Computed values

orthorhombic SrCa₅SnGeO₂ (space group Amm2) by HSEsol (remark: doubtful: it includes the strain energy of another functional's geometry) => ΔH_mix relative to Sr₆SnGeO₂ (P4/mmm) and Ca₆SnGeO₂ (P4/mmm) 8.071 meV/atom